## bare, distorted (100) surface of cubic TaN, surface Ta atom (bonded to 5 N, and to N of the adsorbate; 0.5 Å below the adsorbate-free surface's top heavy atom; one of 3 alike) beside intact adsorbed Hf(NEtMe)4, adsorbed at an areal density of 0.65/nm²
r²SCAN+rVV10 results
remark: the thin slab distorts; the surface is metastable, as it has a lower form
shortest bond length Ta-N: 2.18 Å
longest bond length Ta-N: 2.30 Å
bond length Ta-N (to the adsorbate): 2.37 Å